## NaMg2InSe4 [I-42m, #121], (100)-oriented surface, 6.2 Å film
GGA-PBEsol results
calculated Eg: 1.44 eV

## WCoPt2 [I4/mmm, #139]
HSE results
calculated Eg: 0.00 eV

## Y2CuAgSe4 [Pm]
SCAN+rVV10 results
calculated Eg: 1.64 eV

## SbAs3N4O4 [P1]
HSE results
calculated Eg: 3.50 eV

## Ca4AuSnN2 [Amm2, #38], (010)-oriented surface, 5.2 Å film
HSE results
calculated Eg: 0.00 eV

## KGdPdO3 [C2/m, #12]
r²SCAN results
calculated Eg: 0.99 eV

## HfTeHI [R3m, #160]
SCAN+rVV10 results
calculated Eg: 1.62 eV

## RuIr3 [P4/mmm], (110) surface, 7.6 Å film
HSE results
calculated Eg: 0.00 eV

## AuAsTe, (010) film, about 8 Å thick (on the ordered crystal's own axes)
GGA-PBEsol results
calculated Eg: 0.00 eV

## Y3Pt2PdIn2Sn [Amm2, #38], (010)-oriented surface, 19.9 Å film
r²SCAN results
calculated Eg: 0.00 eV

## Rh4CoNi5 [C2/m, #12], (100)-oriented surface, 19.1 Å film
HSE results
calculated Eg: 0.00 eV

## U2Ir2In [P4/mbm, #127], (100)-oriented surface, 11.4 Å film
HSE results
calculated Eg: 0.00 eV

## In4AsSb3 [C2/m, #12], (010)-oriented surface, 10.4 Å film
DFT-LDA results
calculated Eg: 0.00 eV

## BaZnSn2 [Cmcm, #63], (001)-oriented surface, 7.1 Å film
HSE12s results
calculated Eg: 0.00 eV

## Ca2PdAu, (010) film, about 9 Å thick (on the ordered crystal's own axes), with Pt for the outermost Au
HISS+SOC results
calculated Eg: 0.00 eV

## ZnWO4 [P21/c], (001) surface, 10.3 Å film
vdW-DF3-opt1 results
calculated Eg: 2.31 eV

## TaRu3 [R-3m], (0001) surface, 21.9 Å film
r2SCAN+SOC results
calculated Eg: 0.00 eV

## Tb2Co2Al [Immm, #71]
r²SCAN results
remark: doubtful
calculated Eg: 0.00 eV

## Nb6Mo5Al [Immm, #71], (001)-oriented surface, 20.3 Å film
r²SCAN results
calculated Eg: 0.00 eV

## PbO2 [C2/m, #12], (001)-oriented surface, 8.4 Å film
HISS results
calculated Eg: 1.64 eV
measured: bulk PbO2 (β, P42/mnm): optical gap 1.7 eV

## TiNb5 [Cmmm, #65]
HSE results
calculated Eg: 0.00 eV

## NiCu3 [P4/mmm, #123], (110)-oriented surface, 5.3 Å film
HISS results
calculated Eg: 0.00 eV
measured: bulk Cu0.75Ni0.25 (alloy, Fm-3m): band gap 0 eV (metallic, no gap)

## Ba6Sr5CaMg4 [C2/m]
GGA-PBEsol results
calculated Eg: 0.00 eV

## Hf5Te4 [I4/m, #87], (110)-oriented surface, 7.5 Å film
HSE results
calculated Eg: 0.00 eV